Simulation summary

vdW-DF-C09 gives the neutral copper vacancy in tetragonal Li₂Cu₂TiS₄ (space group I4̄2m, no. 121) (36-atom cell, μi = μi(pure element)) (remark: doubtful: it includes the strain energy of another functional's geometry) a formation energy of 1.3 eV. DFT (r2SCAN) gives the neutral carbon vacancy in triclinic ordered Hg₀.₅Zn₀.₅C₂N₂Se₂ (space group P1, no. 1) (28-atom cell, μi = μi(pure element)) (remark: doubtful: it relaxed to a cell whose proportions differ from the given one's by over 8%) a formation energy of 2.1 eV. r2SCAN+rVV10 predicts that a neutral B interstitial in Zr3N (space group R-3c) (32-atom cell, N-rich) has a formation energy of -0.7 eV. hybrid DFT (HSE06) gives a neutral hafnium-on-barium antisite defect (6-fold site) in monoclinic Ba₂HfS₄ (space group P2₁/m, no. 11) (28-atom cell, μi = μi(pure element)) a formation energy of 4.2 eV. DFT (r2SCAN) predicts that a neutral tin-on-lead antisite defect (site 2 of 4) in trigonal Pb₂SnS₂Te (space group P3m1, no. 156) (36-atom cell, μi = μi(pure element)) (remark: doubtful: the cells may differ in a second way, such as a distortion that only some of them made, so their differences needn't come from the stated change) has a formation energy of 0.4 eV. DFT-LDA predicts that a neutral tellurium-on-gallium antisite defect in monoclinic Ga₂Te₅ (space group C2/m, no. 12) (35-atom cell, Te-rich growth conditions) (remark: doubtful: it includes the strain energy of another functional's geometry) has a formation energy of 1.0 eV. hybrid DFT (HSE06) predicts that the neutral oxygen vacancy in trigonal Ti₆NO₂ (space group P3̄1m, no. 162) (27-atom cell, μi = μi(pure element)) (remark: doubtful: it includes the strain energy of another functional's geometry) has a formation energy of 5.3 eV. r2SCAN+SOC gives a neutral titanium-on-gold antisite defect (site 2 of 5) in monoclinic TiAu₉ (space group C2/m, no. 12) (30-atom cell, Au-rich growth conditions) (remark: doubtful: it includes the strain energy of another functional's geometry) a formation energy of 0.0 eV.